orthorhombic W3NbTa2 (010) in Cmmm, orthorhombic, d_slab = 13.6 Å; HSE12; density of states within about 0.2 eV of the Fermi energy: 0.630 states/eV per atom
TiNi2Ga in P4/mmm, (110) surface, 6.4 Å film; DFT (PBEsol) (remark: doubtful); density of states within about 0.2 eV of the Fermi energy: 0.882 states/eV per atom